Simulation summary

Ir4Co4RhHf3 (P2/m) by r2SCAN => mean density of states in a window of roughly ±0.4 eV centred on E_F 0.614 states/eV per atom, spin polarisation near the Fermi level -37.95 %, largest local spin magnetic moment μ_spin 1.887 μB
CoPt6Fe5 (Cmmm) by r2SCAN => mean density of states in a window of roughly ±0.4 eV centred on E_F 0.540 states/eV per atom, spin polarisation near the Fermi level -46.64 %, largest local spin magnetic moment μ_spin 3.285 μB
MnPdHf (I4mm) by PBEsol => mean density of states in a window of roughly ±0.4 eV centred on E_F 0.644 states/eV per atom, Hill-averaged shear modulus G_H 58.67 GPa, Young's modulus E in the Hill approximation 155.3 GPa, largest local spin magnetic moment μ_spin 3.208 μB, isotropic Poisson ratio (VRH) 0.323, polycrystalline longitudinal sound velocity 4.378 km/s
NbHfS4 (P-3m1) by HSE06 => mean density of states in a window of roughly ±0.4 eV centred on E_F 0.285 states/eV per atom
Mo2TiWS8 (Imm2) by LDA => mean density of states in a window of roughly ±0.4 eV centred on E_F 0.296 states/eV per atom
Cu4Cd3GeBi4 (P-43m) by rSCAN => mean density of states in a window of roughly ±0.4 eV centred on E_F 0.339 states/eV per atom
RhRuZrMg (P-43m) by rev-vdW-DF2 => mean density of states in a window of roughly ±0.4 eV centred on E_F 0.483 states/eV per atom
GeSiC2 (P3m1) by LDA => mean density of states in a window of roughly ±0.4 eV centred on E_F 0.161 states/eV per atom
Co2Cu3NiAl6 (Pm), +4.5% uniaxial strain along [001] by MS-PBEl => mean density of states in a window of roughly ±0.4 eV centred on E_F 0.358 states/eV per atom
TaTiIr10 (Pmmm), +2% biaxial strain in the (001) plane by r2SCAN => mean density of states in a window of roughly ±0.4 eV centred on E_F 0.737 states/eV per atom, E_strained − E_unstrained 19.64 meV per atom, average in-plane stress (σ_xx + σ_yy)/2 (tensile > 0) 10.55 GPa
CrSn2Te2F2 (P-4m2), +3% biaxial strain in the (001) plane by r2SCAN (remark: not the ground state) => mean density of states in a window of roughly ±0.4 eV centred on E_F 0.501 states/eV per atom, largest local spin magnetic moment μ_spin 3.818 μB, E_strained − E_unstrained 8.609 meV per atom, average in-plane stress (σ_xx + σ_yy)/2 (tensile > 0) 1.856 GPa
Hg3Sn3Se5Te (P4mm) by BLYP => mean density of states in a window of roughly ±0.4 eV centred on E_F 0.288 states/eV per atom
Ce2PdIn8 (P4/mmm) by PBEsol+SOC => mean density of states in a window of roughly ±0.4 eV centred on E_F 1.525 states/eV per atom, largest local spin magnetic moment μ_spin 0.460 μB, maximum absolute site-resolved orbital moment m_orb 0.346 μB
Pd5VTe (P4/mmm), -1.5% uniaxial strain along [001] by PBEsol => mean density of states in a window of roughly ±0.4 eV centred on E_F 0.909 states/eV per atom, largest local spin magnetic moment μ_spin 1.592 μB, E_strained − E_unstrained 1.199 meV per atom, longitudinal stress in uniaxial tension (+) or compression (−) -1.369 GPa
Nb2Sn3SSe9 (P3m1), +4.5% biaxial strain in the (0001) plane by r2SCAN+rVV10 => mean density of states in a window of roughly ±0.4 eV centred on E_F 0.360 states/eV per atom, E_strained − E_unstrained 40.70 meV per atom, average in-plane stress (σ_xx + σ_yy)/2 (tensile > 0) 5.588 GPa
Sc3GeN2 (P63/mmc), at 3 GPa by AM05 => mean density of states in a window of roughly ±0.4 eV centred on E_F 0.201 states/eV per atom
NiCo5Ge3 (P63/mcm), at 6 GPa by PBEsol => mean density of states in a window of roughly ±0.4 eV centred on E_F 1.036 states/eV per atom, spin polarisation near the Fermi level -13.98 %, largest local spin magnetic moment μ_spin 0.428 μB
Cu3Zn3S5Se (P1) by r2SCAN => mean density of states in a window of roughly ±0.4 eV centred on E_F 0.565 states/eV per atom
In8AsPS4 (Amm2) by r2SCAN => mean density of states in a window of roughly ±0.4 eV centred on E_F 0.235 states/eV per atom
AgTi2 (Cmmm) by r2SCAN => mean density of states in a window of roughly ±0.4 eV centred on E_F 0.908 states/eV per atom, spin polarisation near the Fermi level 20.73 %, largest local spin magnetic moment μ_spin 1.076 μB
MoAs (Cmcm), on the lattice of NbAs by PBEsol => mean density of states in a window of roughly ±0.4 eV centred on E_F 0.787 states/eV per atom, Hill-averaged shear modulus G_H 48.07 GPa, Young's modulus E in the Hill approximation 128.8 GPa, isotropic Poisson ratio (VRH) 0.340, polycrystalline longitudinal sound velocity 4.844 km/s, S-wave velocity of the polycrystalline material 2.383 km/s
PtW3S6Se2 (P3m1), on the lattice of Zr3PtS6Se2 by HLE17 => mean density of states in a window of roughly ±0.4 eV centred on E_F 0.740 states/eV per atom
MoTi3S4Se4 (P3m1) by r2SCAN+rVV10 => mean density of states in a window of roughly ±0.4 eV centred on E_F 0.361 states/eV per atom
NiRuPtSi3 (Pm) by rev-vdW-DF2 => mean density of states in a window of roughly ±0.4 eV centred on E_F 0.300 states/eV per atom
Sn3Ta2Te10 (P-3m1) by BEEF-vdW => mean density of states in a window of roughly ±0.4 eV centred on E_F 0.563 states/eV per atom
Sn2Cu2Te3 (P2_1/c), at 1 GPa by r2SCAN => mean density of states in a window of roughly ±0.4 eV centred on E_F 0.261 states/eV per atom
PbCuF6 (P-3) by WC (remark: doubtful) => mean density of states in a window of roughly ±0.4 eV centred on E_F 0.224 states/eV per atom, spin polarisation near the Fermi level -44.83 %, largest local spin magnetic moment μ_spin 0.623 μB
WMo11 (Immm), +1.8% shear strain between [001] and [010] by r2SCAN => mean density of states in a window of roughly ±0.4 eV centred on E_F 0.579 states/eV per atom, E_strained − E_unstrained 1.846 meV per atom, τ_shear 2.053 GPa
ScNi4As2 (P42/mnm) by LDA => mean density of states in a window of roughly ±0.4 eV centred on E_F 0.753 states/eV per atom
Sn8PtNi7 (P-3m1), -0.75% uniaxial strain along [1-100] by HISS => mean density of states in a window of roughly ±0.4 eV centred on E_F 0.323 states/eV per atom, E_strained − E_unstrained 0.317 meV per atom, longitudinal stress in uniaxial tension (+) or compression (−) -0.818 GPa
In2Nb3Hf (P1) by r2SCAN+SOC => mean density of states in a window of roughly ±0.4 eV centred on E_F 0.730 states/eV per atom
AlCuIrNb (P-43m) by LDA => mean density of states in a window of roughly ±0.4 eV centred on E_F 0.516 states/eV per atom